Calculated properties

## InP(110) clean surface, reaction Te (adatom) + P (top layer) → Te (top layer) + P (adatom) (incorporation of an adatom), slab model with a 1.47 nm² lateral cell
HSE06-D3(BJ)//r2SCAN+rVV10 results
remark: not checked against measurements
incorporation energy (negative if favourable): 0.17 eV